Compound & System & Method & Remark & Adsorption energy (negative if bound) [eV] \\
\hline
AsH$_3$/a-SiO$_2$ (dried surface, strained exposed Si, 1.4 free OH nm⁻²) & molecular adsorption, coverage 0.69 nm⁻² & r²SCAN+rVV10 & this method missed its lab check; one small patch, and a learned potential made the glass; the surface is metastable, as it has a lower form & -0.39 \\